First-principles data

Crystal & Symmetry & System & Theory & Remark & E_f [eV] \\
\hline
CsRb3H4 & Pm-3m & neutral H vacancy (next to 2 Cs and 4 Rb), 32-atom cell, from the pure elements & SevenNet-0 (machine-learned potential) & - & 0.33 \\
orthorhombic Ta₂WMoSe₈ & Pmm2, #25 & neutral selenium-site vacancy (next to 2 Ta and 1 W), 24-atom simulation cell, with respect to the elemental phases & PBE+D3(BJ) & - & 2.87 \\
orthorhombic Al₃PAs₂ & Imm2, #44 & neutral arsenic-site vacancy, 30-atom simulation cell, with respect to the elemental phases & r2SCAN+rVV10 & doubtful: it includes the strain energy of another functional's geometry & 4.75 \\
tetragonal bismuth(III) arsenate (BiAsO₄) & I4₁/a, #88 & neutral oxygen-site vacancy, 24-atom simulation cell, with respect to the elemental phases & WC & doubtful: it includes the strain energy of another functional's geometry & 1.69 \\
tetragonal Sc₂BC₂ & I4/mmm, #139 & neutral scandium-site vacancy, 25-atom simulation cell, with respect to the elemental phases & r2SCAN & - & 4.92 \\
rhombohedral Zr₄WC₅ & R3̄m, #166 & neutral interstitial hydrogen atom, 30-atom simulation cell, with respect to the elemental phases & WC & doubtful: it includes the strain energy of another functional's geometry & 0.49 \\
orthorhombic W₂Ta₃ & Fmmm, #69 & neutral interstitial oxygen atom, tantalum-rich, 35 atoms/cell & PBEsol & - & -3.25 \\
Ti2ZrS6 & P-3m1 & neutral S vacancy (site 1 of 3), 36-atom cell, from the pure elements & optB88-vdW & doubtful: it includes the strain energy of another functional's geometry & 3.64 \\
LaPt3Si & Pm & neutral La vacancy, 30-atom cell, from the pure elements & PET-OMAD-S (machine-learned potential) & - & 4.54 \\
orthorhombic ordered Ta₀.₅Nb₀.₅P & Imm2, #44 & neutral phosphorus-site vacancy (next to 4 Nb and 2 Ta), 36-atom simulation cell, with respect to the elemental phases & vdW-DF-C09 & doubtful: it includes the strain energy of another functional's geometry & 4.63 \\
cubic CdZnAl₄O₈ & F4̄3m, #216 & neutral oxygen-site vacancy (next to 3 Al and 1 Cd), 28-atom simulation cell, with respect to the elemental phases & PBE & - & 4.21 \\
orthorhombic arsenic(V) oxide (As₂O₅) & Fdd2, #43 & neutral oxygen-site vacancy (site 3 of 3), oxygen-rich, 28 atoms/cell & revPBE & doubtful: it includes the strain energy of another functional's geometry & 1.72 \\
orthorhombic TiCo₂NiSi₅ & Imm2, #44 & neutral silicon-site vacancy (next to 3 Co, 1 Ni and 6 Si), 36-atom simulation cell, with respect to the elemental phases & r2SCAN+rVV10 & doubtful: it includes the strain energy of another functional's geometry & 2.55 \\
triclinic CaGe₂O₅ & P1̄, #2 & neutral oxygen-site vacancy (site 2 of 5), 32-atom simulation cell, with respect to the elemental phases & LDA & doubtful: it includes the strain energy of another functional's geometry & 4.07 \\
trigonal NbW₃S₇Se & P3m1, #156 & neutral sulfur-site vacancy (site 4 of 7), 36-atom simulation cell, with respect to the elemental phases & PBE & doubtful: it includes the strain energy of another functional's geometry & 2.29 \\
VTaNbC3 & P3m1 & neutral C interstitial, 24-atom cell, from the pure elements & PBE & doubtful: it includes the strain energy of another functional's geometry & 5.24 \\